Calculated properties

| Crystal | System | Theory | Remark | Result |
|---|---|---|---|---|
| cuprite (copper(I) oxide) | Pdᵢ center, lowest-energy state along the hop path | r2SCAN meta-GGA | a rival form or path lies close; not checked against measurements | relaxation volume (charge 0) 7.1 Å³ |
| amorphous InGaZnO4 with 6.9 OH per nm² | band of the skeletal bend at C bonded to three C and N (mixed with the rock of CH3 bonded to C; the 2nd highest in wavenumber of 3 such; one mode per cell) at the reacting site before the step O-H* + O-SiH2(NHtBu)* → (O)2SiH2* + tBuNH2 (earlier: SiH2(NHtBu)2 binds at O-H and loses NHtBu as tBuNH2), 1.2 nm² cell | r2SCAN+rVV10 | such values missed their lab check in r2SCAN+rVV10; one small patch, and a learned potential made the glass | harmonic wavenumber 402 cm-1; harmonic wavenumber with D in place of H 341 cm-1 |